Simulation summary

monoclinic HfO₂, N-F pair (Nᵢ–F(O)), charge +1, spin 1/2, on the O site with 3 Hf at a mean 2.08 Å, about C1 symmetry, nucleus: Hf with 7 O at 2.07 to 2.29 Å and 1 N at 2.27 Å, 2.27 Å from the atom with the most spin; PBEsol on HSE06 geometries (remark: this charge is never the stable one); local spin population from Voronoi analysis: -0.006 electrons
diamond cubic Si in Fd-3m, Al on Si's site next to B on Si's site, charge -1, spin 1/2, about C3v symmetry, nucleus: Si with 4 Si at 2.36 to 2.37 Å, 5.75 Å from the atom with the most spin, mean of 3 alike; HSE06 (remark: probably depends on the cell's size); local spin population from Voronoi analysis: 0.011 electrons; p-projected spin magnetization within the atom's PAW sphere: 0.004 electrons; d contribution to the site's PAW-sphere spin magnetisation: 0.001 electrons
zinc-blende SiGe, vacancy-vacancy pair (V(Si)–V(Ge)), an ordered alloy, charge +1, spin 1/2, about Cs symmetry, nucleus: Si with 3 Ge at 2.42 to 2.54 Å, 3.65 Å from the atom with the most spin, mean of 2 alike; DD-PBE0 on HSE06 geometries; local spin population from Voronoi analysis: 0.018 electrons
β-Si₃N₄, N-on-Si antisite defect (N(Si)), charge 0, spin 1/2, about C1 symmetry, nucleus: Si with 4 N at 1.72 to 1.79 Å, 2.76 Å from the atom with the most spin; PBEsol on HSE06 geometries; local spin population from Voronoi analysis: 0.010 electrons
HfSiO4 in I41/amd, F on O's site, charge 0, spin 1/2, about Cs symmetry, nucleus: O with 1 Si at 1.65 Å and 2 Hf at 2.15 to 2.18 Å, 2.65 Å from the atom with the most spin; r²SCAN on HSE06 geometries (remark: this charge is never the stable one); local spin population from Voronoi analysis: 0.079 electrons
4H-SiC in P63mc, As on Si's site next to a vacancy of C, 4H polytype, charge 0, spin 1/2, on the hexagonal site of Si and the quasi-cubic site of C, about Cs symmetry, nucleus: Si with 4 C at 1.88 to 1.90 Å, 3.06 Å from the atom with the most spin, mean of 2 alike; r²SCAN on HSE06 geometries; local spin population from Voronoi analysis: 0.018 electrons
low quartz (SiO₂), Ga-B pair (Ga(Si)–B(Si)), charge -1, spin 1/2, about C1 symmetry, nucleus: Si with 4 O at 1.59 to 1.63 Å, 3.77 Å from the atom with the most spin; PBEsol on HSE06 geometries; local spin population from Voronoi analysis: 0.000 electrons
monoclinic ZrO₂, Zr self-interstitial (Zrᵢ), charge -1, spin 1/2, about C1 symmetry, nucleus: Zr with 7 O at 2.14 to 2.31 Å and 1 Zr at 2.67 Å, with the most spin; DD-PBE0 on HSE06 geometries; local spin population from Voronoi analysis: 0.296 electrons
HfZrO4 in Pc, vacancy of Zr, polar orthorhombic phase, Hf and Zr in alternate (001) planes, charge -1, spin 1/2, about C1 symmetry, nucleus: Hf with 7 O at 2.02 to 2.24 Å, 4.57 Å from the atom with the most spin; PBEsol on HSE06 geometries (remark: the state is in doubt); local spin population from Voronoi analysis: 0.001 electrons